Relaxed structures from a DFT study of In on Hf's site near the interface of amorphous HfO2 on amorphous In2O3

They can include metastable forms and reference structures, such as a clean host or a free molecule. Learned potentials proposed many of the starting structures, and made any amorphous part.

A periodic cell (Hf39In53O158, net moment 1 μB), relaxed in r2SCAN:
250
Lattice="11 0 0 0 11 0 0 0 26.2338" pbc="T T T"
O 10.886 9.493 0.012
Hf 7.719 8.141 0.217
Hf 5.535 5.511 0.306
O 9.528 7.16 0.277
O 5.842 9.48 0.253
O 10.973 4.574 0.407
O 3.852 6.478 0.532
In 9.835 0.232 0.638
O 1.064 0.843 0.563
In 1.782 5.701 0.614
O 7.733 0.866 0.746
O 2.712 3.686 0.989
O 2.787 9.692 1.116
In 5.727 0.357 1.384
In 0.755 2.909 1.4
In 4.315 8.312 1.421
O 3.78 1.285 1.589
O 6.465 7.217 1.637
O 8.66 9.343 1.672
O 9.897 1.99 1.89
In 10.715 8.339 1.902
In 7.925 2.88 2.033
O 5.564 4.628 2.082
O 1.501 7.272 2.091
In 2.118 0.164 2.448
O 6.098 2.034 2.632
In 4.186 3.086 2.688
O 1.009 4.77 2.879
O 8.247 4.751 2.987
O 0.187 10.204 3.06
O 5.604 10.18 3.218
O 1.362 1.967 3.281
In 7.465 9.195 3.329
In 6.488 5.948 3.435
O 4.243 7.514 3.398
In 10.14 5.343 3.593
O 10.033 7.465 3.743
In 2.354 6.459 3.792
In 10.277 1.444 3.915
O 8.239 2.025 4.093
O 3.496 4.525 4.165
O 7.154 7.582 4.487
O 2.663 10.576 4.497
In 6.327 0.967 4.567
O 4.338 2.011 4.643
In 1.573 3.616 4.646
O 10.428 3.438 4.762
In 4.215 9.063 4.844
O 7.883 10.451 4.926
In 0.777 9.6 5.03
O 2.224 8.063 5.281
O 6.405 5.016 5.4
In 8.285 3.592 5.524
O 1.277 5.598 5.552
In 8.951 7.529 5.635
O 10.7 0.48 5.689
O 9.215 5.499 5.65
In 4.784 3.727 5.812
In 3.188 0.88 6.135
O 6.676 2.397 6.225
O 5.078 10.695 6.154
O 1.819 2.559 6.425
O 10.354 8.902 6.465
O 4.606 7.924 6.624
In 8.979 10.557 6.657
In 10.757 4.945 6.977
In 2.618 6.738 6.985
In 6.01 6.353 7.129
O 4.171 5.209 7.232
O 7.576 7.897 7.168
O 9.626 3.126 7.432
In 0.318 1.6 7.529
O 4.197 2.35 7.461
O 1.872 10.903 7.61
In 5.992 1.392 7.894
In 5.704 9.356 7.856
O 1.552 5.009 8.117
O 7.388 10.782 8.056
O 10.064 6.429 8.293
O 10.112 0.121 8.388
In 2.958 3.614 8.551
O 7.267 5.158 8.592
O 1.673 7.69 8.557
In 0.378 9.29 8.57
O 4.691 10.975 9.017
In 8.267 7.176 9.062
O 5.923 7.665 9.076
In 8.698 3.536 9.35
O 1.492 2.166 9.364
In 2.652 0.352 9.619
O 6.603 2.407 9.62
In 0.695 6.057 9.694
O 9.549 8.87 9.651
In 8.614 10.834 9.972
O 10.441 4.372 10.053
O 4.031 4.198 10.187
In 6.021 4.502 10.182
O 1.358 9.963 10.428
O 9.294 1.838 10.619
O 6.677 10.061 10.824
In 5.562 0.859 10.886
In 0.338 2.832 11.108
O 7.89 7.321 11.149
In 5.663 8.032 11.11
O 3.558 7.427 11.21
O 7.808 4.307 11.325
O 3.581 1.147 11.37
O 0.422 7.169 11.415
O 1.649 4.761 11.518
O 5.695 5.928 11.727
In 9.666 8.287 11.769
In 1.996 8.588 11.861
In 3.626 5.418 11.966
O 9.068 10.305 12.008
In 8.277 2.636 12.447
O 6.723 1.246 12.522
O 0.907 1.511 12.741
In 7.589 5.923 12.761
O 10.224 3.659 12.889
In 0.143 5.513 12.861
In 3.018 2.223 13.104
O 4.446 3.714 13.129
O 5.919 8.698 13.113
In 7.234 10.312 13.186
O 0.272 9.021 13.301
O 9.436 6.831 13.378
In 10.43 10.92 13.428
O 3.198 9.002 13.535
O 9.252 1.569 14.02
O 1.663 3.741 14.12
O 7.219 3.587 14.235
O 3.931 6.132 14.202
O 3.663 0.916 14.616
Hf 0.128 2.605 14.594
O 6.525 6.174 14.565
Hf 4.696 8.064 14.623
O 8.868 9.444 14.58
O 0.657 6.346 14.694
Hf 5.356 4.347 14.827
In 2.26 10.314 14.815
O 6.922 0.374 15.136
Hf 10.452 7.994 15.091
O 0.547 0.494 15.174
In 2.344 5.393 15.406
Hf 7.966 2.213 15.626
O 9.715 3.63 15.664
O 6.427 8.552 15.733
O 1.28 8.67 15.732
O 3.649 3.774 15.943
O 3.95 9.682 16.029
Hf 4.975 0.664 16.198
O 9.146 6.514 16.219
O 5.936 2.572 16.293
Hf 8.079 10.036 16.44
Hf 7.133 6.857 16.486
O 3.802 7.508 16.537
O 9.175 0.81 16.581
O 0.917 2.47 16.6
O 5.725 5.335 16.735
O 10.022 9.242 16.84
Hf 9.405 4.739 17.287
Hf 0.13 0.789 17.394
O 1.852 5.123 17.425
O 8.072 3.225 17.494
Hf 2.235 8.476 17.475
O 6.268 10.716 17.472
O 3.677 1.131 17.626
Hf 2.607 3.155 17.633
O 7.817 8.356 17.81
O 1.532 10.374 17.842
Hf 6.269 3.969 18.03
O 0.633 7.463 18.178
O 7.667 5.609 18.273
O 4.432 3.398 18.577
O 10.641 4.441 18.773
Hf 9.886 8.613 18.803
O 8.511 10.373 18.797
O 1.516 1.657 18.944
O 10.102 1.55 19.036
Hf 6.588 9.675 19.12
O 3.142 9.048 19.266
Hf 2.945 0.152 19.381
Hf 1.234 5.808 19.392
O 5.845 7.844 19.408
O 2.153 3.879 19.649
O 3.167 6.288 19.602
O 9.093 7.166 19.911
O 4.98 10.714 19.911
Hf 0.259 2.914 20.132
O 6.148 4.458 20.102
Hf 7.161 6.394 20.227
O 10.517 9.87 20.239
Hf 8.965 0.582 20.42
Hf 4.107 3.645 20.539
O 7.223 1.779 20.585
Hf 4.051 7.672 20.555
O 0.555 7.383 20.701
O 3.675 1.681 20.8
O 7.214 10.225 21.048
O 0.298 4.881 21.195
O 1.934 10.741 21.221
O 9.601 2.466 21.338
O 8.444 5.118 21.302
Hf 5.647 0.755 21.544
O 5.502 6.63 21.542
Hf 0.867 9.079 21.738
Hf 7.468 3.467 21.83
Hf 9.926 6.509 21.847
O 1.104 2.444 21.997
O 3.216 4.709 21.989
O 7.821 7.583 21.988
O 2.812 8.042 22.094
O 5.393 2.825 22.154
O 9.351 0.097 22.366
O 10.032 8.505 22.646
O 4.273 10.897 22.727
Hf 2.491 1.042 22.821
Hf 8.065 9.538 22.88
Hf 1.336 4.423 23.032
O 6.486 4.752 23.212
O 0.637 6.418 23.248
Hf 10.251 1.758 23.284
Hf 6.543 6.771 23.396
O 6.8 0.296 23.502
O 8.233 2.744 23.506
Hf 4.461 4.386 23.622
O 6.18 8.804 23.643
O 0.834 0.57 23.833
O 3.007 2.808 23.814
O 1.17 9.009 23.834
O 9.182 6.269 23.895
O 10.769 3.625 24.011
O 4.613 6.409 24.031
Hf 2.65 7.288 24.046
O 2.524 5.21 24.508
Hf 5.048 10.283 24.537
Hf 10.484 7.852 24.694
O 8.591 8.999 24.799
O 3.16 0.418 24.865
O 3.54 8.902 24.933
O 9.374 1.084 25.015
Hf 7.453 1.748 25.1
In 9.401 4.723 25.309
O 6.921 6.534 25.442
O 4.985 3.873 25.52
O 5.501 1.12 25.569
O 1.282 7.351 25.622
Hf 1.789 10.091 25.552
In 3.549 2.239 25.873
O 7.861 3.56 26.168

A periodic cell (Hf39In53O158, charge +1), relaxed in r2SCAN:
250
Lattice="11 0 0 0 11 0 0 0 26.2338" pbc="T T T"
O 10.888 9.501 0.016
Hf 7.721 8.143 0.23
Hf 5.554 5.511 0.304
O 9.527 7.168 0.285
O 5.84 9.478 0.266
O 10.962 4.573 0.423
O 3.856 6.462 0.522
In 9.83 0.234 0.634
O 1.075 0.85 0.554
In 1.779 5.694 0.629
O 7.738 0.87 0.74
O 2.722 3.686 0.987
O 2.788 9.708 1.116
In 5.742 0.356 1.393
In 0.766 2.902 1.378
In 4.296 8.306 1.381
O 3.801 1.292 1.595
O 6.486 7.196 1.632
O 8.669 9.356 1.682
O 9.911 1.99 1.883
In 10.731 8.355 1.901
In 7.941 2.88 2.027
O 5.586 4.625 2.079
O 1.523 7.299 2.083
In 2.139 0.181 2.449
O 6.121 2.036 2.637
In 4.211 3.091 2.69
O 1.037 4.802 2.869
O 8.262 4.73 3.027
O 0.21 10.224 3.067
O 1.385 1.986 3.27
In 7.495 9.202 3.35
O 5.645 10.203 3.253
In 6.504 5.949 3.431
O 4.262 7.525 3.366
In 10.161 5.358 3.58
O 10.042 7.478 3.735
In 2.378 6.477 3.778
In 10.311 1.451 3.902
O 8.271 2.006 4.091
O 3.529 4.533 4.165
O 7.169 7.58 4.494
O 2.712 10.594 4.49
In 6.37 0.978 4.574
In 1.599 3.64 4.628
O 4.386 2.017 4.651
O 10.456 3.452 4.752
In 4.249 9.071 4.81
In 0.821 9.624 5.025
O 7.897 10.432 4.983
O 2.256 8.081 5.271
O 6.432 5.012 5.401
In 8.315 3.603 5.493
O 1.302 5.62 5.542
O 9.235 5.52 5.647
In 8.979 7.551 5.629
O 10.738 0.5 5.683
In 4.814 3.726 5.82
In 3.247 0.893 6.127
O 6.731 2.39 6.243
O 5.143 10.712 6.177
O 1.895 2.593 6.402
O 10.398 8.918 6.463
O 4.646 7.922 6.574
In 9.023 10.573 6.674
In 10.775 4.985 6.969
In 2.654 6.74 6.961
In 6.044 6.361 7.103
O 4.2 5.213 7.231
O 7.606 7.953 7.162
O 9.663 3.152 7.424
In 0.373 1.661 7.477
O 4.247 2.342 7.488
O 1.95 10.916 7.581
In 5.767 9.367 7.778
In 6.057 1.407 7.932
O 1.566 5.017 8.107
O 7.484 10.795 8.212
O 10.236 0.144 8.337
O 10.089 6.486 8.283
In 2.984 3.629 8.528
In 0.435 9.269 8.516
O 7.279 5.212 8.601
O 1.735 7.687 8.552
O 5.929 7.705 9.024
In 8.284 7.219 9.057
O 4.787 10.965 9.064
O 1.502 2.195 9.328
In 8.714 3.587 9.328
In 2.674 0.383 9.576
O 6.682 2.443 9.62
O 9.594 8.919 9.643
In 0.721 6.067 9.686
In 8.888 10.963 9.94
O 10.436 4.42 10.058
O 4.033 4.227 10.176
In 6.026 4.479 10.172
O 1.361 9.995 10.373
O 9.393 1.903 10.616
In 5.495 0.795 10.938
In 5.466 7.926 11.013
In 0.377 2.878 11.094
O 7.843 7.409 11.132
O 3.436 7.374 11.202
O 3.529 1.234 11.32
O 7.811 4.347 11.327
O 0.4 7.155 11.406
O 1.636 4.728 11.52
O 5.992 9.823 11.539
O 5.67 5.951 11.702
In 9.652 8.298 11.761
In 1.924 8.616 11.818
In 3.602 5.376 11.989
O 8.959 10.309 11.96
O 6.843 1.238 12.357
In 8.314 2.68 12.45
O 0.887 1.516 12.741
In 7.588 5.974 12.701
O 10.223 3.68 12.906
In 0.163 5.524 12.89
In 2.978 2.268 13.084
O 4.479 3.685 13.107
O 0.229 9.049 13.232
In 7.192 10.352 13.226
O 9.43 6.849 13.37
In 10.374 10.918 13.424
O 3.144 9.075 13.481
O 6.124 8.536 13.859
O 9.244 1.553 14.025
O 1.654 3.768 14.129
O 3.841 6.138 14.061
O 7.189 3.389 14.23
O 6.624 5.932 14.539
O 3.69 0.959 14.557
Hf 0.125 2.612 14.595
O 8.883 9.45 14.601
O 0.684 6.383 14.709
Hf 4.265 8.014 14.75
Hf 5.381 4.214 14.832
In 2.233 10.441 14.778
O 6.916 0.323 15.125
Hf 10.443 7.975 15.115
O 0.503 0.524 15.178
O 6.324 8.457 15.344
In 2.367 5.419 15.492
Hf 7.96 2.159 15.655
O 9.685 3.562 15.692
O 1.209 8.827 15.702
O 3.639 3.754 15.952
O 3.838 9.712 16.09
Hf 4.921 0.631 16.209
O 9.143 6.408 16.192
O 5.912 2.539 16.295
Hf 7.154 6.709 16.387
O 3.428 7.163 16.409
Hf 8.117 10.027 16.474
O 9.197 0.747 16.627
O 0.934 2.471 16.595
O 5.705 5.286 16.716
O 9.871 8.95 16.923
Hf 9.397 4.684 17.315
Hf 0.136 0.836 17.437
Hf 2.32 8.522 17.381
O 8.049 3.179 17.522
O 1.749 4.998 17.458
O 7.253 8.385 17.468
O 6.303 10.819 17.47
O 3.593 1.073 17.608
Hf 2.602 3.126 17.649
Hf 6.254 3.94 18.039
O 1.323 10.306 18.014
O 0.782 7.421 18.112
O 7.654 5.6 18.231
O 4.437 3.329 18.59
O 10.6 4.435 18.828
O 8.545 10.168 18.798
O 10.065 1.552 19.043
O 1.498 1.66 18.966
Hf 10.202 8.611 18.955
Hf 6.556 9.67 19.085
O 3.203 9.03 19.199
Hf 1.277 5.775 19.343
Hf 2.919 0.135 19.413
O 5.84 7.866 19.493
O 3.205 6.226 19.634
O 2.158 3.855 19.674
O 9.02 7.292 19.803
O 4.974 10.744 19.889
O 6.146 4.471 20.089
Hf 0.24 2.92 20.152
Hf 7.15 6.409 20.221
Hf 8.954 0.537 20.422
O 10.542 9.983 20.377
Hf 4.106 3.651 20.544
O 7.224 1.785 20.579
O 0.458 7.503 20.581
Hf 4.043 7.654 20.566
O 3.658 1.681 20.82
O 7.206 10.229 21.03
O 0.314 4.93 21.185
O 1.973 10.718 21.245
O 9.592 2.462 21.343
O 8.468 5.137 21.256
Hf 5.647 0.764 21.531
O 5.488 6.609 21.555
Hf 7.486 3.476 21.814
Hf 9.914 6.541 21.839
Hf 0.884 9.101 21.812
O 1.101 2.462 22.007
O 3.216 4.708 21.999
O 7.83 7.568 21.983
O 5.402 2.837 22.14
O 2.781 8.036 22.089
O 9.293 0.131 22.392
O 10.021 8.525 22.664
O 4.282 10.903 22.728
Hf 2.509 1.065 22.827
Hf 8.047 9.55 22.885
Hf 1.334 4.449 23.017
O 6.501 4.761 23.2
O 0.655 6.473 23.184
Hf 10.252 1.771 23.283
Hf 6.532 6.777 23.394
O 6.795 0.299 23.512
O 8.231 2.761 23.505
Hf 4.471 4.391 23.617
O 6.167 8.811 23.626
O 0.835 0.561 23.804
O 3.029 2.813 23.821
O 9.216 6.268 23.887
O 1.172 9.013 23.872
O 10.773 3.644 24.004
O 4.609 6.412 24.037
Hf 2.644 7.287 24.064
O 2.51 5.217 24.501
Hf 5.049 10.293 24.536
Hf 10.473 7.862 24.706
O 8.578 9.004 24.805
O 3.165 0.431 24.861
O 9.384 1.113 25.023
O 3.539 8.905 24.95
Hf 7.454 1.757 25.095
In 9.404 4.721 25.306
O 6.929 6.543 25.431
O 5.002 3.877 25.513
O 5.506 1.121 25.578
O 1.259 7.314 25.619
Hf 1.792 10.12 25.562
In 3.571 2.248 25.876
O 7.858 3.573 26.172

A periodic cell (Hf39In53O158, net moment 1 μB), relaxed in r2SCAN:
250
Lattice="11 0 0 0 11 0 0 0 26.2338" pbc="T T T"
O 10.895 9.495 0.009
Hf 7.73 8.144 0.215
Hf 5.564 5.505 0.32
O 9.539 7.159 0.272
O 5.854 9.477 0.25
O 10.996 4.578 0.402
O 3.881 6.475 0.527
In 9.85 0.235 0.638
O 1.075 0.841 0.566
In 1.806 5.704 0.588
O 7.744 0.87 0.746
O 2.727 3.687 0.99
O 2.802 9.685 1.116
In 5.737 0.354 1.383
In 0.768 2.917 1.411
In 4.333 8.308 1.427
O 3.788 1.281 1.587
O 6.487 7.207 1.641
O 8.668 9.34 1.673
O 9.909 1.993 1.89
In 10.723 8.329 1.9
In 7.933 2.875 2.038
O 5.574 4.621 2.095
O 1.509 7.256 2.084
In 2.127 0.158 2.449
O 6.102 2.029 2.634
In 4.189 3.079 2.693
O 1.01 4.758 2.887
O 8.257 4.744 2.998
O 0.195 10.195 3.055
O 5.613 10.169 3.213
O 1.372 1.96 3.286
In 7.476 9.184 3.333
In 6.499 5.939 3.446
O 4.25 7.506 3.401
In 10.149 5.341 3.611
In 2.356 6.445 3.789
O 10.04 7.465 3.753
In 10.284 1.437 3.915
O 8.243 2.009 4.09
O 3.496 4.516 4.17
O 7.161 7.575 4.496
O 2.663 10.563 4.5
In 6.327 0.956 4.565
O 4.338 1.998 4.643
In 1.571 3.61 4.657
O 10.427 3.426 4.764
In 4.216 9.051 4.853
O 7.877 10.44 4.934
In 0.771 9.584 5.026
O 2.223 8.05 5.279
O 6.407 5.002 5.406
In 8.286 3.577 5.522
O 1.262 5.592 5.554
O 10.697 0.465 5.687
O 9.214 5.487 5.66
In 8.951 7.518 5.655
In 4.787 3.712 5.814
In 3.183 0.867 6.137
O 6.676 2.378 6.225
O 5.074 10.683 6.165
O 1.816 2.549 6.432
O 10.351 8.897 6.47
O 4.599 7.91 6.634
In 8.971 10.55 6.662
In 10.744 4.935 7.001
In 2.607 6.731 6.987
In 6.003 6.336 7.138
O 4.163 5.195 7.227
O 7.565 7.884 7.18
O 9.613 3.103 7.419
In 0.31 1.584 7.525
O 4.193 2.337 7.462
O 1.862 10.89 7.615
In 5.979 1.36 7.885
In 5.693 9.329 7.882
O 1.552 5.015 8.117
O 7.378 10.757 8.072
O 10.066 6.46 8.285
O 10.097 0.11 8.392
In 2.95 3.607 8.542
O 7.266 5.139 8.582
O 1.679 7.698 8.568
In 0.361 9.28 8.573
O 4.675 10.952 9.02
In 8.252 7.16 9.074
O 5.915 7.638 9.102
In 8.675 3.486 9.335
O 1.483 2.163 9.352
In 2.633 0.344 9.621
O 6.602 2.373 9.61
In 0.69 6.062 9.695
O 9.538 8.863 9.67
O 10.425 4.361 9.976
In 8.59 10.805 9.988
O 4.02 4.204 10.176
In 6.01 4.479 10.163
O 1.312 9.981 10.451
O 9.303 1.8 10.627
O 6.648 10.008 10.835
In 5.545 0.819 10.884
In 0.332 2.872 11.074
O 7.896 7.307 11.166
In 5.651 8.016 11.155
O 7.804 4.253 11.293
O 3.541 7.459 11.271
O 3.568 1.148 11.356
O 0.425 7.153 11.422
O 1.659 4.746 11.483
O 5.717 5.913 11.698
In 9.661 8.27 11.779
In 1.948 8.6 11.885
In 3.644 5.436 11.969
O 9.008 10.284 12.054
In 8.258 2.584 12.434
O 6.709 1.19 12.511
O 0.935 1.565 12.705
In 7.633 5.854 12.718
O 10.211 3.674 12.862
In 0.224 5.492 12.9
In 3.019 2.284 13.062
O 4.47 3.719 13.094
O 5.778 8.703 13.181
In 7.173 10.254 13.216
In 10.509 0.003 13.268
O 0.155 9.037 13.277
O 9.465 6.77 13.372
O 3.02 9.069 13.615
O 9.266 1.555 14.005
O 1.622 3.841 14.127
O 4.039 6.117 14.123
O 7.191 3.49 14.185
O 3.694 1.035 14.594
Hf 0.114 2.647 14.588
O 6.737 6.031 14.578
O 0.761 6.498 14.639
Hf 4.492 8.092 14.71
O 8.659 9.228 14.67
Hf 5.362 4.354 14.803
In 2.259 10.501 14.864
Hf 10.332 7.933 15.045
O 6.917 0.358 15.148
O 0.499 0.543 15.121
In 2.398 5.51 15.479
Hf 7.948 2.227 15.613
O 9.699 3.64 15.653
O 1.085 8.833 15.77
O 3.64 3.826 15.943
O 6.106 8.41 15.877
O 3.814 9.793 16.123
Hf 4.945 0.653 16.206
O 9.23 6.512 16.239
O 5.929 2.592 16.293
O 3.316 7.268 16.315
Hf 7.136 6.844 16.432
Hf 8.104 10.097 16.459
O 9.178 0.828 16.58
O 0.923 2.46 16.583
O 5.699 5.375 16.717
O 10.122 9.297 16.824
Hf 9.414 4.741 17.301
Hf 0.124 0.817 17.411
O 1.697 5.047 17.433
O 8.061 3.24 17.479
Hf 2.339 8.536 17.454
O 6.285 10.718 17.467
O 3.695 1.177 17.648
Hf 2.592 3.187 17.624
O 7.895 8.388 17.71
O 1.533 10.429 17.849
Hf 6.253 3.995 17.997
O 7.668 5.629 18.24
O 0.708 7.518 18.166
O 4.418 3.455 18.569
O 10.586 4.457 18.837
Hf 9.974 8.608 18.818
O 8.547 10.371 18.791
O 10.101 1.573 19.041
O 1.517 1.69 18.951
Hf 6.621 9.675 19.108
O 3.209 9.069 19.226
Hf 2.96 0.187 19.372
Hf 1.241 5.817 19.359
O 5.883 7.843 19.367
O 3.177 6.309 19.568
O 2.159 3.901 19.666
O 9.083 7.202 19.889
O 5.013 10.726 19.901
Hf 0.264 2.937 20.145
O 6.168 4.46 20.088
Hf 7.176 6.391 20.212
O 10.539 9.896 20.247
Hf 8.979 0.587 20.426
Hf 4.117 3.66 20.533
Hf 4.071 7.677 20.532
O 7.241 1.784 20.59
O 0.525 7.418 20.665
O 3.694 1.695 20.788
O 7.239 10.228 21.04
O 0.316 4.906 21.208
O 1.956 10.748 21.214
O 9.611 2.474 21.35
O 8.465 5.127 21.286
Hf 5.663 0.764 21.537
O 5.518 6.647 21.514
Hf 0.88 9.092 21.738
Hf 7.486 3.476 21.823
Hf 9.935 6.523 21.842
O 1.118 2.458 22.004
O 3.233 4.724 21.99
O 7.837 7.583 21.989
O 5.408 2.835 22.149
O 2.817 8.05 22.058
O 9.363 0.108 22.372
O 10.042 8.519 22.647
O 4.287 10.912 22.724
Hf 2.501 1.051 22.822
Hf 8.079 9.545 22.878
Hf 1.349 4.436 23.029
O 6.496 4.769 23.196
O 0.663 6.448 23.232
Hf 10.262 1.771 23.29
Hf 6.542 6.786 23.387
O 6.814 0.305 23.501
O 8.239 2.76 23.511
Hf 4.476 4.391 23.618
O 6.188 8.817 23.628
O 0.845 0.581 23.83
O 3.026 2.815 23.814
O 1.187 9.024 23.825
O 9.215 6.274 23.895
O 10.782 3.64 24.01
O 4.611 6.423 23.992
Hf 2.659 7.299 24.024
O 2.532 5.223 24.511
Hf 5.058 10.292 24.532
Hf 10.498 7.862 24.69
O 8.599 9.002 24.798
O 3.169 0.422 24.865
O 3.554 8.908 24.919
O 9.386 1.099 25.02
Hf 7.463 1.757 25.1
In 9.415 4.733 25.315
O 6.923 6.544 25.431
O 5.001 3.882 25.517
O 5.512 1.125 25.57
O 1.302 7.369 25.614
Hf 1.804 10.088 25.556
In 3.562 2.243 25.873
O 7.867 3.574 26.175

A periodic cell (Hf39In53O158, charge +1), relaxed in r2SCAN:
250
Lattice="11 0 0 0 11 0 0 0 26.2338" pbc="T T T"
O 10.896 9.494 0.01
Hf 7.733 8.143 0.23
Hf 5.584 5.494 0.335
O 9.542 7.162 0.285
O 5.855 9.471 0.253
O 0.004 4.573 0.407
O 3.897 6.463 0.522
In 9.848 0.232 0.647
O 1.078 0.835 0.567
In 1.817 5.696 0.587
O 7.744 0.872 0.747
O 2.734 3.683 0.992
O 2.807 9.68 1.121
In 5.739 0.345 1.387
In 0.773 2.911 1.413
In 4.333 8.297 1.424
O 3.792 1.274 1.587
O 6.498 7.192 1.642
O 8.67 9.345 1.679
O 9.913 1.991 1.894
In 10.73 8.324 1.904
In 7.935 2.868 2.045
O 5.581 4.608 2.104
O 1.519 7.25 2.079
In 2.132 0.154 2.455
O 6.104 2.019 2.638
In 4.192 3.069 2.697
O 1.012 4.75 2.888
O 8.257 4.732 3.014
O 0.2 10.189 3.049
O 5.612 10.161 3.217
O 1.374 1.953 3.288
In 7.479 9.183 3.339
O 4.26 7.492 3.397
In 6.495 5.936 3.452
In 10.153 5.339 3.607
In 2.363 6.436 3.783
O 10.05 7.464 3.757
In 10.29 1.437 3.92
O 8.248 1.999 4.091
O 3.5 4.508 4.171
O 7.162 7.571 4.497
O 2.664 10.551 4.5
In 6.327 0.949 4.563
O 4.334 1.986 4.643
In 1.58 3.602 4.655
O 10.434 3.425 4.783
In 4.217 9.042 4.845
O 7.871 10.435 4.942
In 0.768 9.566 5.016
O 2.225 8.041 5.271
O 6.399 4.994 5.403
In 8.274 3.577 5.507
O 1.266 5.586 5.546
O 9.204 5.484 5.649
O 10.699 0.45 5.684
In 8.949 7.512 5.654
In 4.783 3.698 5.815
In 3.181 0.854 6.133
O 6.673 2.374 6.219
O 5.075 10.676 6.17
O 1.818 2.536 6.43
O 10.351 8.886 6.473
O 4.593 7.898 6.627
In 8.97 10.542 6.663
In 10.741 4.913 6.965
In 2.604 6.718 6.976
In 5.995 6.327 7.118
O 4.158 5.183 7.23
O 7.553 7.877 7.174
O 9.614 3.09 7.423
In 0.306 1.571 7.513
O 4.191 2.32 7.463
O 1.859 10.869 7.614
In 5.978 1.339 7.867
In 5.689 9.315 7.87
O 1.536 4.987 8.102
O 7.377 10.739 8.079
O 10.04 6.418 8.276
O 10.095 0.102 8.392
In 2.941 3.59 8.534
In 0.369 9.277 8.549
O 7.262 5.13 8.563
O 1.668 7.676 8.56
O 4.673 10.936 9.024
In 8.231 7.141 9.058
O 5.907 7.637 9.106
O 1.478 2.136 9.344
In 8.683 3.48 9.325
In 2.632 0.321 9.614
O 6.611 2.355 9.59
O 9.53 8.852 9.643
In 0.668 6.04 9.66
O 10.419 4.347 10.026
In 8.583 10.795 9.983
In 6.004 4.458 10.122
O 4.023 4.173 10.167
O 1.298 9.966 10.447
O 9.304 1.774 10.629
In 5.538 0.834 10.865
O 6.641 10.015 10.859
In 0.327 2.808 11.057
O 7.884 7.301 11.161
In 5.65 8.023 11.157
O 7.789 4.224 11.269
O 3.545 7.467 11.326
O 3.56 1.14 11.351
O 0.432 7.112 11.406
O 1.701 4.682 11.456
O 5.71 5.906 11.662
In 9.667 8.25 11.706
In 3.655 5.426 11.947
In 1.927 8.591 11.886
O 8.985 10.248 12.08
In 8.263 2.57 12.423
O 6.685 1.212 12.51
O 0.941 1.53 12.718
In 7.592 5.806 12.683
In 0.28 5.419 12.836
O 10.217 3.637 12.858
In 3.023 2.308 13.029
O 4.475 3.736 13.092
O 5.747 8.723 13.199
In 7.132 10.274 13.19
O 9.455 6.668 13.279
O 0.125 8.986 13.259
In 10.499 10.964 13.285
O 2.933 9.096 13.65
O 9.263 1.537 14.004
O 1.614 3.842 14.116
O 4.068 6.116 14.147
O 7.198 3.507 14.17
O 3.732 1.084 14.586
Hf 0.112 2.633 14.584
O 6.779 6.044 14.578
O 0.808 6.514 14.554
Hf 4.436 8.098 14.706
Hf 5.362 4.373 14.804
O 8.691 9.162 14.782
In 2.275 10.6 14.845
Hf 10.217 7.722 14.86
O 6.929 0.345 15.146
O 0.493 0.538 15.12
In 2.39 5.497 15.472
Hf 7.955 2.254 15.6
O 9.7 3.634 15.654
O 3.644 3.837 15.942
O 5.993 8.372 15.938
O 0.475 8.986 16.091
O 3.745 9.83 16.125
Hf 4.955 0.685 16.212
O 9.245 6.48 16.206
O 3.133 7.349 16.225
O 5.937 2.601 16.283
Hf 7.121 6.867 16.43
Hf 8.111 10.155 16.475
O 9.184 0.862 16.584
O 0.946 2.463 16.569
O 5.694 5.391 16.715
O 10.442 9.599 16.962
Hf 9.409 4.732 17.314
Hf 0.14 0.843 17.448
O 1.698 5.061 17.435
Hf 2.274 8.612 17.448
O 8.056 3.242 17.481
O 6.3 10.718 17.469
Hf 2.597 3.204 17.634
O 8.007 8.409 17.63
O 3.745 1.213 17.669
O 1.632 10.521 17.838
Hf 6.256 4.018 18
O 7.676 5.646 18.235
O 0.693 7.533 18.189
O 4.42 3.498 18.566
O 10.591 4.471 18.841
O 8.609 10.361 18.767
Hf 10.027 8.601 18.937
O 1.531 1.715 18.964
O 10.107 1.598 19.054
Hf 6.656 9.665 19.108
O 3.2 9.06 19.18
O 5.917 7.839 19.324
Hf 2.992 0.2 19.379
Hf 1.255 5.828 19.365
O 3.182 6.323 19.588
O 2.169 3.919 19.669
O 9.04 7.238 19.92
O 5.031 10.671 19.923
O 6.176 4.465 20.093
Hf 0.275 2.957 20.16
Hf 7.167 6.386 20.24
O 10.557 9.942 20.299
Hf 8.989 0.604 20.442
Hf 4.133 3.668 20.538
Hf 4.08 7.711 20.517
O 7.248 1.786 20.592
O 0.469 7.47 20.637
O 3.731 1.696 20.771
O 7.284 10.223 21.021
O 0.331 4.93 21.204
O 1.983 10.749 21.209
O 8.484 5.125 21.282
O 9.619 2.481 21.362
O 5.515 6.687 21.501
Hf 5.681 0.76 21.551
Hf 7.496 3.48 21.833
Hf 0.902 9.108 21.774
Hf 9.932 6.531 21.869
O 1.137 2.472 22.001
O 3.245 4.723 21.992
O 7.842 7.57 22.024
O 2.813 8.062 22.039
O 5.421 2.833 22.159
O 9.354 0.126 22.388
O 10.045 8.532 22.665
O 4.289 10.923 22.727
Hf 2.509 1.06 22.829
Hf 8.086 9.551 22.892
Hf 1.361 4.444 23.029
O 6.495 4.794 23.169
O 0.694 6.471 23.204
Hf 10.267 1.779 23.304
Hf 6.518 6.807 23.405
O 6.814 0.319 23.485
O 8.245 2.782 23.526
Hf 4.483 4.391 23.622
O 6.182 8.839 23.615
O 0.847 0.58 23.814
O 3.035 2.818 23.817
O 1.198 9.031 23.84
O 9.258 6.271 23.914
O 10.795 3.65 24.009
O 4.596 6.431 23.973
Hf 2.655 7.302 24.024
O 2.534 5.224 24.515
Hf 5.053 10.296 24.537
Hf 10.501 7.871 24.708
O 8.593 9.004 24.808
O 3.167 0.428 24.868
O 3.557 8.91 24.921
O 9.389 1.11 25.029
Hf 7.463 1.767 25.109
In 9.425 4.726 25.327
O 6.924 6.548 25.427
O 5.018 3.881 25.514
O 5.516 1.123 25.571
O 1.303 7.36 25.614
Hf 1.81 10.094 25.574
In 3.571 2.245 25.878
O 7.863 3.582 26.185
